We ran DFT-r2SCAN on Li dissolved in copper dialuminide [I4/mcm] (chemical potentials bounded by the elemental phases or spontaneous vacancy formation, competing compounds not considered) (remark: this method missed its lab check; this route is in doubt) and found that its activation energy for Al-vacancy-mediated diffusion at equilibrium under Cu-rich conditions, referenced to the most stable site is 1.60 eV and its equilibrium activation energy Q for diffusion via Al vacancies in the Al-rich limit, measured from its lowest-energy site is 1.84 eV.